{"compound": "amorphous Si3N4 surface with 4.3 NH2 nm⁻² and 4.3 NH nm⁻²", "system": "reaction C4H7O2* + H2O → nPrCOOH + OH* at a full inhibitor layer of butanoic acid (bound by nPrCOOH + NH2* → C4H7O2* + NH3; 4.3 per nm²), surface cell area 1.16 nm²", "method": "r2SCAN+rVV10", "remark": "its edge-sharing tetrahedra may be unusually reactive; one patch of a glass that a learned potential made; the slab has a lower form", "product-state length of the newly formed O–Si bond [Å]": 1.64}